Calculated properties

the reaction Mo(C6H6)(CO)3* → Mo(cyclo[CCHCHCHCHCH])(CO)3* + H* on Mo(110) precovered with 11.4 O per nm² (in-plane cell area 1.75 nm²) was studied in r2SCAN+rVV10//rev-vdW-DF2 (remark: the same calculation in rev-vdW-DF2 missed its lab check on clean surfaces' barriers; the layer has a lower arrangement that the search missed; the layer rearranges into a higher form than its reference, and a lower one may exist; the clean surface's cell may differ in width; it binds differently on the clean surface), where its ETS(covered) − ETS(clean), both relative to the gas phase equals 4.08 eV.